NbMoReS6 (Cm), sheet, 3 layers by PBE+D3(BJ) → calculated smallest direct gap 1.098 eV
Sc<sub>3</sub>AlIn<sub>2</sub>N<sub>6</sub> (No. 157), neutral native N interstitial (N<sub>i</sub>), 36-site supercell by DFT-PBEsol (remark: doubtful) → calculated widest gap near the Fermi level 0.549 eV
Mg3SbAs (C2/m) by PET-MAD-S 1.6 (machine-learned potential) → volume 23.7 Å³ per atom
magnesium orthostannate(010) (No. 55), film 9.8 angstroms in thickness by DFT-PBEsol → electron affinity 3.67 eV
Sc<sub>2</sub>In<sub>2</sub>GaN<sub>5</sub> (No. 8), neutral native N interstitial (N<sub>i</sub>), 30-site supercell by DFT-r2SCAN → largest shift of a host atom 0.570 Å
ordered Ta<sub>0.5</sub>Nb<sub>0.5</sub>N (No. 38), +3% biaxial strain in the (11-20) plane by DFT-PBEsol → density of states within about 0.4 eV of the Fermi level 0.194 states/eV per atom
HfSiO4 (I41/amd), (110) surface, 4.7 Å film by DFT-PBEsol → electron affinity 3.86 eV
HfPtGe<sub>2</sub>(010) (No. 31), film 11.7 angstroms in thickness by DFT-PBE → calculated band gap 0.00 eV
SrLiSn (No. 194) by DFT-PBEsol → lattice constant a 5.057 Å, lattice constant c 14.80 Å, density 4.320 g/cm³, mean distance to the nearest neighbour 3.085 Å, mean distance from Sn to its 3 nearest neighbours 2.929 Å
In<sub>2</sub>Al<sub>2</sub>PAs<sub>3</sub> (No. 160), neutral vacancy on the Al sublattice (V<sub>Al</sub>) (next to 1 As and 3 P), relative to the pure elements, supercell of 32 atoms by SevenNet-l3i5 (machine-learned potential) → defect formation energy 2.78 eV
KNaAg<sub>2</sub>Se<sub>2</sub> (No. 8) by PBE+D3 (remark: doubtful: it includes the strain energy of another functional's geometry) → energy of mixing from KAg3Se2 and KNa3Se2 in the C2/m structure -2.040 meV/atom
VIr<sub>3</sub>(111) (No. 221), film 6.6 angstroms in thickness by DFT-r2SCAN → density of states within about 0.2 eV of the Fermi level 0.934 states/eV per atom
Hf<sub>2</sub>Ti<sub>2</sub>P<sub>3</sub> (No. 146), neutral native P interstitial (P<sub>i</sub>), 28-site supercell by DFT-PBE → largest shift of a host atom 0.909 Å
ordered Sc<sub>0.5</sub>Ga<sub>0.5</sub>N (No. 166), Al-on-Ga substitution (Al<sub>Ga</sub>), biaxially strained by +1% in the (0001) plane ({111} in cubic notation), substituted fraction 1/7 by DFT-PBE → lattice constant a 3.173 Å, lattice constant c 14.84 Å, mean distance from the doped site to its 6 nearest neighbours 2.139 Å, change in volume per atom -0.273 %
GaB<sub>5</sub>As<sub>6</sub> (No. 8), neutral Ga-on-B antisite (Ga<sub>B</sub>) (site 4 of 5), 36-site supercell by DFT-PBE → mean outward shift of the defect site's first shell of neighbours 0.232 Å, largest shift of a host atom 0.266 Å
PdNiSi<sub>2</sub>(100) (No. 31), film 6.8 angstroms in thickness by MACE-MPA-0 (machine-learned potential) → surface energy 1.53 J/m²